{"compound": "CaTl2I4(100) slab", "space_group": "C2/m, No. 12", "system": "19.6 Å film", "method": "optB88-vdW", "remark": "doubtful: the cells may differ in a second way, such as a distortion that only some of them made, so their differences needn't come from the stated change", "ionization potential [eV]": 5.93}
{"compound": "Pd7PtGe4Si4", "space_group": "Cm, No. 8", "system": "close pair", "method": "r2SCAN+D3(BJ)", "average DOS within approximately ±0.4 eV of the Fermi level [states/eV per atom]": 0.248}
{"compound": "Ba5Ta2Nb2O15", "space_group": "P3m1, No. 156", "method": "GGA-PBEsol", "average electron effective mass [m_e]": 0.92}
{"compound": "Be12Pd", "space_group": "I4/mmm, No. 139", "method": "HSE", "average DOS within approximately ±0.4 eV of the Fermi level [states/eV per atom]": 0.123}